DFT results

crystal, space group, functional, result
NiFeTeO6, "P42nm, No. 102", DFT-HSE06, calculated smallest valence-to-conduction band separation at the same k-point 1.50 eV; calculated band gap with SOC 1.45 eV
Na2YAcS4, "P2/m, No. 10", DFT-HSE06, calculated smallest valence-to-conduction band separation at the same k-point 3.41 eV; calculated band gap with SOC 3.27 eV; calculated smallest direct gap including spin–orbit coupling (SOC) 3.36 eV